Formula	Case	Functional	Remark	Result
breaking of the Y-O bond in a cluster model of Y2O3, YF2(H2O)-OY(OH)2(H2O), by HF with H3O⁺ participation in the aqueous phase	3 further explicit waters, etchant at 1 mol/L, its parts already together, a path on which the metal first binds the new group	LC-ωPBE-D3(BJ)/SMD//B3LYP-D4	this method missed its lab check; includes the metal's uptake of water; the metal may hold too few waters; forms with a further bridge, which can be much lower, were left out	ΔG of the reactant complex vs. separated reactants (25 °C) -164.4 kJ mol⁻¹; ΔG of TS1 for Y-F bond formation at 25 °C with respect to the separate reactants -149.7 kJ mol⁻¹; Gibbs free energy of the intermediate (bond intact, new non-water ligand on the metal) relative to the separated reactants at 25 °C -202.3 kJ mol⁻¹; G(TS2) − G(separated reactants) for the Y–O bond-breaking step at 25 °C -164.2 kJ mol⁻¹; relative free energy of the product complex (PC) at 25 °C, with the sum of the isolated reactants set to zero -171.0 kJ mol⁻¹
the aqueous cleavage of the In-O bond of In(OH)2(H2O)-OIn(OH)2(H2O) (a cluster model of In2O3) by HCl	3 further explicit waters, etchant at 1 mol/L, its parts already together, a path on which the metal first binds the new group	LC-ωPBE-D3(BJ)/SMD//B3LYP-D4	this method missed its lab check; includes the metal's uptake of water; the metal may hold too few waters; forms with a further bridge, which can be much lower, were left out	ΔG of the reactant complex vs. separated reactants (25 °C) -75.2 kJ mol⁻¹; ΔG of TS1 for In-Cl bond formation at 25 °C with respect to the separate reactants -61.4 kJ mol⁻¹; Gibbs free energy of the intermediate (bond intact, new non-water ligand on the metal) relative to the separated reactants at 25 °C -100.9 kJ mol⁻¹; Gibbs free energy of TS2 (In–O bond cleavage with H transfer) relative to the separated reactants at 25 °C -69.7 kJ mol⁻¹; relative free energy of the product complex (PC) at 25 °C, with the sum of the isolated reactants set to zero -80.4 kJ mol⁻¹
the aqueous cleavage of the Si-N bond of Si(NH2)F2-N(SiH3)2 (a cluster model of silicon nitride) by HF	3 further explicit waters, etchant at 1 mol/L, associative path	ωB97M-V/SMD//B3LYP-D4	this method missed its lab check	ΔG of the reactant complex vs. separated reactants (25 °C) 29.6 kJ mol⁻¹; Gibbs activation energy ΔG‡ of TS1 measured from the separate reactants (4 H transfers with formation of the Si-F bond, 25 °C) 38.0 kJ mol⁻¹; G(first intermediate, adduct) − G(separated reactants) at 25 °C -34.8 kJ mol⁻¹; G(TS2) − ΣG(isolated reactants) for the Si–O bond-forming step at 25 °C -25.6 kJ mol⁻¹; relative Gibbs energy of the adduct INT2 (25 °C, separated reactants as zero) -46.6 kJ mol⁻¹; Gibbs free energy of TS3 (3 H transfers) relative to the separated reactants at 25 °C -9.8 kJ mol⁻¹
breaking of the Si-N bond in a cluster model of SiBN, Si(OH)3-NHBH2, by HF with H3O⁺ participation in the aqueous phase	3 further explicit waters, etchant at 1 mol/L, its parts already together, associative path	ωB97M-V/SMD//B3LYP-D4	this method missed its lab check	ΔG of the reactant complex vs. separated reactants (25 °C) 27.5 kJ mol⁻¹; Gibbs activation energy ΔG‡ of TS1 measured from the separate reactants (3 H transfers with formation of the Si-F bond, 25 °C) 61.6 kJ mol⁻¹; G(first intermediate, adduct) − G(separated reactants) at 25 °C 15.5 kJ mol⁻¹; ΔG(separated reactants → TS2) at 25 °C with 2 H transfers in TS2 60.3 kJ mol⁻¹; relative Gibbs energy of the adduct INT2 (25 °C, separated reactants as zero) 51.0 kJ mol⁻¹; free energy of adduct intermediate IM3 with respect to the isolated reactants at 25 °C 15.4 kJ mol⁻¹
aqueous-phase silicon–nitrogen bond hydrolysis assisted by H3PO4 in silicon nitride modeled as the Si(NHSiH3)(NH2)2-NH2 cluster	3 further explicit waters, etchant at 1 mol/L, associative path	LC-ωPBE-D3(BJ)/SMD//B3LYP-D4	this method missed its lab check	ΔG of the reactant complex vs. separated reactants (25 °C) -17.7 kJ mol⁻¹; ΔG of TS1 for Si-O bond formation at 25 °C with respect to the separate reactants 6.5 kJ mol⁻¹; G(first intermediate, adduct) − G(separated reactants) at 25 °C -24.0 kJ mol⁻¹; relative Gibbs energy of the adduct INT2 (25 °C, separated reactants as zero) -68.3 kJ mol⁻¹; Gibbs free energy of TS3 (Si-N bond cleavage) relative to the separated reactants at 25 °C -34.8 kJ mol⁻¹; relative free energy of the product complex (PC) at 25 °C, with the sum of the isolated reactants set to zero -75.7 kJ mol⁻¹
the aqueous cleavage of the Si-O bond of SiF3-OSiF3 (a cluster model of SiO2) by OH⁻	3 further explicit waters, etchant at 1 mol/L, associative path	LC-ωPBE-D3(BJ)/SMD//B3LYP-D4	this method missed its lab check	ΔG of the reactant complex vs. separated reactants (25 °C) 47.6 kJ mol⁻¹; relative Gibbs energy of the intermediate adduct (25 °C, separated reactants taken as zero) -96.5 kJ mol⁻¹; G(TS2) − G(separated reactants) for the Si–O bond-breaking step at 25 °C -45.7 kJ mol⁻¹; relative free energy of the product complex (PC) at 25 °C, with the sum of the isolated reactants set to zero -94.2 kJ mol⁻¹
aqueous cleavage of the Si-Si bond of SiH3-SiH3 (a cluster model of silicon) by water (helped by F⁻)	3 further explicit waters, etchant at 1 mol/L, direct path with no adduct	r2SCAN-D4/SMD//B3LYP-D4	this method missed its lab check	ΔG of the reactant complex vs. separated reactants (25 °C) 27.9 kJ mol⁻¹; free energy at 25 °C of the bond-cleaved intermediate with a new group on the centre, relative to the isolated reactants 81.8 kJ mol⁻¹; ΔG(separated reactants → TS2) at 25 °C with 3 H transfers in TS2 76.7 kJ mol⁻¹; relative free energy of the product complex (PC) at 25 °C, with the sum of the isolated reactants set to zero -49.2 kJ mol⁻¹
cleavage of the Si–N bond of Si(OH)2-NH in cyclic Si(OH)2NH(SiH2NH)3, a cluster model for silicon nitride, by aqueous OH⁻	3 further explicit waters, etchant at 1 mol/L, associative path	ωB97M-V/SMD//B3LYP-D4	this method missed its lab check	ΔG of the reactant complex vs. separated reactants (25 °C) -8.1 kJ mol⁻¹; Gibbs energy of activation for TS1 measured from the separated reactants (Si-O formation and H transfer, 25 °C) 44.8 kJ mol⁻¹; G(first intermediate, adduct) − G(separated reactants) at 25 °C 3.7 kJ mol⁻¹; relative Gibbs energy of the adduct INT2 (25 °C, separated reactants as zero) 57.3 kJ mol⁻¹; relative free energy of the product complex (PC) at 25 °C, with the sum of the isolated reactants set to zero -29.7 kJ mol⁻¹
Si-O bond-breaking step in the hydrolysis of Hf silicate by liquid water (cluster model Si(OH)3-OHf(OH)3)	3 further explicit waters, in pure water, associative path	r2SCAN-D4/SMD//B3LYP-D4	this method missed its lab check; includes the metal's uptake of water; the metal may hold too few waters; forms with a further bridge, which can be much lower, were left out	ΔG of the reactant complex vs. separated reactants (25 °C) -53.4 kJ mol⁻¹; Gibbs energy of activation for TS1 measured from the separated reactants (Si-O formation and H transfer, 25 °C) 16.9 kJ mol⁻¹; relative Gibbs energy of the intermediate adduct (25 °C, separated reactants taken as zero) -3.0 kJ mol⁻¹; G(TS2) − G(separated reactants) for the Si–O bond-breaking step at 25 °C 9.0 kJ mol⁻¹; relative free energy of the product complex (PC) at 25 °C, with the sum of the isolated reactants set to zero -28.2 kJ mol⁻¹
the aqueous oxidation of the Si-Si bond of Si(SiH3)2F-SiH3 (a cluster model of silicon) by peracetic acid	3 further explicit waters, etchant at 1 mol/L, multistep oxidation	ωB97M-V/C-PCM//B3LYP-D4	this method missed its lab check	ΔG of the reactant complex vs. separated reactants (25 °C) 28.8 kJ mol⁻¹; relative Gibbs energy of the intermediate adduct (25 °C, separated reactants taken as zero) 60.4 kJ mol⁻¹; ΔG‡ of TS2 measured from the separated reactants at 25 °C (Si–O formation with Si–Si and O–O scission and 2 H transfers) 94.8 kJ mol⁻¹; relative free energy of the product complex (PC) at 25 °C, with the sum of the isolated reactants set to zero -498.2 kJ mol⁻¹
hydrolytic Si–N scission by the acid H3O⁺(aq) in a Si(NHSiH3)(NH2)2-NHSiH3 cluster representing silicon nitride	3 further explicit waters, etchant at 1 mol/L, associative path	PBE0-D3(BJ)/SMD//B3LYP-D4	this method missed its lab check	ΔG of the reactant complex vs. separated reactants (25 °C) -19.1 kJ mol⁻¹; ΔG of TS1 for Si-O bond formation at 25 °C with respect to the separate reactants 2.7 kJ mol⁻¹; G(first intermediate, adduct) − G(separated reactants) at 25 °C -12.4 kJ mol⁻¹; ΔG(separated reactants → TS2) at 25 °C with 3 H transfers in TS2 -1.5 kJ mol⁻¹; relative Gibbs energy of the adduct INT2 (25 °C, separated reactants as zero) -61.4 kJ mol⁻¹; free energy of adduct intermediate IM3 with respect to the isolated reactants at 25 °C -1.2 kJ mol⁻¹
hydrolytic Si–N scission by the acid H3O⁺(aq) in a Si(NH2)2F-NHSiH3 cluster representing silicon nitride	no further explicit waters, etchant at 1 mol/L, associative path	ωB97M-V/SMD//B3LYP-D4	this method missed its lab check; with so few waters the separated reactants lie too high, so the etchant seems too reactive	ΔG of the reactant complex vs. separated reactants (25 °C) -66.9 kJ mol⁻¹; Gibbs energy of activation for TS1 measured from the separated reactants (Si-O formation and H transfer, 25 °C) -4.1 kJ mol⁻¹; G(first intermediate, adduct) − G(separated reactants) at 25 °C -133.9 kJ mol⁻¹; ΔG of TS2 vs. separated reactants (H transfer, 25 °C) -1.5 kJ mol⁻¹; relative Gibbs energy of the adduct INT2 (25 °C, separated reactants as zero) -112.8 kJ mol⁻¹; Gibbs free energy of TS3 (Si-N bond cleavage) relative to the separated reactants at 25 °C -82.7 kJ mol⁻¹
Si-H cleavage reaction between the F⁻ anion and silicon in aqueous media (cluster model: Si(SiH3)3-H)	3 further explicit waters, etchant at 1 mol/L, direct path with no adduct	DLPNO-CCSD(T)/CBS//B3LYP-D4 plus ωB97M-V/SMD solvation	this method missed its lab check	ΔG of the reactant complex vs. separated reactants (25 °C) 36.5 kJ mol⁻¹; Gibbs energy of activation Δ‡G from separated reactants (silicon–fluorine bond formation, silicon–hydrogen bond cleavage and hydrogen transfer, T = 25 °C) 140.4 kJ mol⁻¹; relative free energy of the product complex (PC) at 25 °C, with the sum of the isolated reactants set to zero 15.8 kJ mol⁻¹
reaction in which H2O2 oxidizes the Si–Ge bond of Si(OSiH3)2(GeH3)-GeH3, a molecular model of SiGe underneath its native oxide, in water	3 further explicit waters, etchant at 1 mol/L, multistep oxidation	LC-ωPBE-D3(BJ)/SMD//B3LYP-D4	this method missed its lab check	ΔG of the reactant complex vs. separated reactants (25 °C) 32.6 kJ mol⁻¹; relative Gibbs energy of the intermediate adduct (25 °C, separated reactants taken as zero) 74.1 kJ mol⁻¹; Gibbs energy of the second transition state relative to the separated reactants (Ge-O forms, Si-Ge breaks, O-O breaks and 2 H transfers, 25 °C) 119.6 kJ/mol; relative free energy of the product complex (PC) at 25 °C, with the sum of the isolated reactants set to zero -441.3 kJ mol⁻¹
H2O2-mediated oxidation of the Ge–Ge bond of Ge(GeH3)(SiH3)(OH)-GeH3 (a molecular model of SiGe) in water	3 further explicit waters, etchant at 1 mol/L, multistep oxidation	LC-ωPBE-D3(BJ)/SMD//B3LYP-D4	this method missed its lab check	ΔG of the reactant complex vs. separated reactants (25 °C) 18.8 kJ mol⁻¹; relative Gibbs energy of the intermediate adduct (25 °C, separated reactants taken as zero) 114.8 kJ mol⁻¹; ΔG‡ of TS2 for Ge–O formation with Ge–Ge cleavage, O–O cleavage and H transfer at 25 °C, measured from the separated reactants 172.0 kJ mol⁻¹; relative free energy of the product complex (PC) at 25 °C, with the sum of the isolated reactants set to zero -347.8 kJ mol⁻¹
hydrolytic Si–N scission by the acid H3O⁺(aq) in a Si(NHSiH3)2F-NHSiH3 cluster representing silicon nitride	3 further explicit waters, etchant at 1 mol/L, associative path	LC-ωPBE-D3(BJ)/SMD//B3LYP-D4	this method missed its lab check	ΔG of the reactant complex vs. separated reactants (25 °C) 35.1 kJ mol⁻¹; ΔG of TS1 for Si-O bond formation at 25 °C with respect to the separate reactants 50.2 kJ mol⁻¹; G(first intermediate, adduct) − G(separated reactants) at 25 °C 26.1 kJ mol⁻¹; ΔG of TS2 vs. separated reactants (H transfer, 25 °C) 36.9 kJ mol⁻¹; relative Gibbs energy of the adduct INT2 (25 °C, separated reactants as zero) 25.3 kJ mol⁻¹; relative Gibbs energy of the third transition state (hydrogen transfer, 25 °C, separated reactants = 0) 35.9 kJ mol⁻¹
aqueous oxidation of the Si-H bond of Si(SiH3)3-H (a cluster model of silicon) by H2O2 with NH3	3 further explicit waters, etchant at 1 mol/L, its parts already together, multistep oxidation	r2SCAN-D4/SMD//B3LYP-D4	this method missed its lab check	ΔG of the reactant complex vs. separated reactants (25 °C) 33.5 kJ mol⁻¹; ΔG of TS1 for Si-O bond formation at 25 °C with respect to the separate reactants 64.1 kJ mol⁻¹; relative Gibbs energy of the intermediate adduct (25 °C, separated reactants taken as zero) 54.1 kJ mol⁻¹; free energy of the second transition state (formation of the H-O bond with cleavage of the Si-H and O-O bonds) with respect to the isolated reactants at 25 °C 76.9 kJ mol⁻¹; relative free energy of the product complex (PC) at 25 °C, with the sum of the isolated reactants set to zero -381.2 kJ mol⁻¹
the aqueous cleavage of the In-O bond of [In(OH)3-OSi(OH)3]⁻ (a cluster model of a silicate of In) by HF	3 further explicit waters, etchant at 1 mol/L, a path on which the metal first binds the new group	r2SCAN-D4/SMD//B3LYP-D4	this method missed its lab check; includes the metal's uptake of water; the metal may hold too few waters; forms with a further bridge, which can be much lower, were left out	ΔG of the reactant complex vs. separated reactants (25 °C) -37.3 kJ mol⁻¹; ΔG of TS1 for In-F bond formation at 25 °C with respect to the separate reactants -10.2 kJ mol⁻¹; G(first intermediate) − G(separated reactants) at 25 °C (intermediate with the bond intact and a new non-water group on the metal) -46.0 kJ mol⁻¹; ΔG(separated reactants → TS2) at 25 °C with 2 H transfers in TS2 -18.3 kJ mol⁻¹; ΔG(IM2) relative to isolated reactants (bond unbroken, new metal-bound group other than H₂O, T = 25 °C) -28.1 kJ mol⁻¹; Gibbs free energy of TS3 (In-O bond cleavage) relative to the separated reactants at 25 °C -12.5 kJ mol⁻¹
aqueous Y-O scission with F⁻ as the etching species (Y(OH)2(H2O)-OY(OH)2(H2O) cluster for Y2O3)	3 further explicit waters, etchant at 1 mol/L, a path on which the metal first binds the new group	ωB97M-V/SMD//B3LYP-D4	this method missed its lab check; includes the metal's uptake of water; the metal may hold too few waters; forms with a further bridge, which can be much lower, were left out	ΔG of the reactant complex vs. separated reactants (25 °C) -54.8 kJ mol⁻¹; ΔG of TS1 for Y-F bond formation at 25 °C with respect to the separate reactants -10.3 kJ mol⁻¹; Gibbs free energy of the intermediate (bond intact, new non-water ligand on the metal) relative to the separated reactants at 25 °C -77.5 kJ mol⁻¹; G(TS2) − G(separated reactants) for the Y–O bond-breaking step at 25 °C -8.0 kJ mol⁻¹; relative free energy of the product complex (PC) at 25 °C, with the sum of the isolated reactants set to zero -8.4 kJ mol⁻¹
reaction Si(OH)3-OZr(OH)3 + HF + H3O⁺ (aqueous Si–O cleavage, Zr silicate cluster model)	3 further explicit waters, etchant at 1 mol/L, its parts already together, associative path	ωB97M-V/SMD//B3LYP-D4	this method missed its lab check; includes the metal's uptake of water; the metal may hold too few waters; forms with a further bridge, which can be much lower, were left out	ΔG of the reactant complex vs. separated reactants (25 °C) -83.6 kJ mol⁻¹; ΔG of TS1 for Si-F bond formation at 25 °C with respect to the separate reactants -44.8 kJ mol⁻¹; G(first intermediate, adduct) − G(separated reactants) at 25 °C -57.3 kJ mol⁻¹; ΔG(separated reactants → TS2) at 25 °C with 3 H transfers in TS2 -35.2 kJ mol⁻¹; relative Gibbs energy of the adduct INT2 (25 °C, separated reactants as zero) -68.2 kJ mol⁻¹; Gibbs free energy of TS3 (Si-O bond cleavage) relative to the separated reactants at 25 °C -46.9 kJ mol⁻¹
Al-O bond breaking by H2O in the water-solvated Al(OH)2(H2O)-OAl(OH)2(H2O) cluster model of Al2O3	3 further explicit waters, in pure water, hydrolysis	PBE0-D3(BJ)/SMD//B3LYP-D4	this method missed its lab check; includes the metal's uptake of water; the metal may hold too few waters; forms with a further bridge, which can be much lower, were left out	ΔG of the reactant complex vs. separated reactants (25 °C) -11.5 kJ mol⁻¹; transition-state Gibbs energy with respect to the separated reactants (Al–O scission, 25 °C) 19.4 kJ mol⁻¹; relative free energy of the product complex (PC) at 25 °C, with the sum of the isolated reactants set to zero -6.8 kJ mol⁻¹
rupture of the Si–N linkage upon H2PO4⁻ attack on SiF3–NHSiH3 (a molecular model of silicon nitride) in aqueous media	3 further explicit waters, etchant at 1 mol/L, associative path	PBE0-D3(BJ)/SMD//B3LYP-D4	this method missed its lab check	ΔG of the reactant complex vs. separated reactants (25 °C) 16.3 kJ mol⁻¹; ΔG of TS1 for Si-O bond formation at 25 °C with respect to the separate reactants 22.0 kJ mol⁻¹; G(first intermediate, adduct) − G(separated reactants) at 25 °C -17.6 kJ mol⁻¹; ΔG(separated reactants → TS2) at 25 °C with 2 H transfers in TS2 11.0 kJ mol⁻¹; relative Gibbs energy of the adduct INT2 (25 °C, separated reactants as zero) -15.2 kJ mol⁻¹; third transition-state free energy at 25 °C for silicon–oxygen bond formation with hydrogen transfer, referenced to infinitely separated reactants 10.8 kJ mol⁻¹
aqueous cleavage of the Ga-O bond of Ga(OH)2(H2O)-OZn(OH)(H2O)2 (a cluster model of an oxide of In, Ga, Zn or Sn, such as IGZO or ITO) by acid hydrolysis with H3O⁺	3 further explicit waters, etchant at 1 mol/L, hydrolysis	r2SCAN-D4/SMD//B3LYP-D4	this method missed its lab check; includes the metal's uptake of water; the metal may hold too few waters; forms with a further bridge, which can be much lower, were left out	ΔG of the reactant complex vs. separated reactants (25 °C) -49.2 kJ mol⁻¹; transition-state Gibbs energy with respect to the separated reactants (Ga–O scission, 25 °C) 14.9 kJ mol⁻¹; relative free energy of the product complex (PC) at 25 °C, with the sum of the isolated reactants set to zero -37.6 kJ mol⁻¹
aqueous cleavage of the Si-H bond of Si(SiH3)3-H (a cluster model of silicon) by HO2⁻ (keeping its O-O bond)	3 further explicit waters, etchant at 1 mol/L, associative path	DLPNO-CCSD(T)/CBS//B3LYP-D4 plus ωB97M-V/SMD solvation	this method missed its lab check	ΔG of the reactant complex vs. separated reactants (25 °C) 28.4 kJ mol⁻¹; ΔG of TS1 for Si-O bond formation at 25 °C with respect to the separate reactants 41.7 kJ mol⁻¹; relative Gibbs energy of the intermediate adduct (25 °C, separated reactants taken as zero) 30.0 kJ mol⁻¹; ΔG‡ of TS2 (Si–H scission with H transfer, 25 °C) measured from the separated reactants 89.2 kJ mol⁻¹; relative free energy of the product complex (PC) at 25 °C, with the sum of the isolated reactants set to zero -24.2 kJ mol⁻¹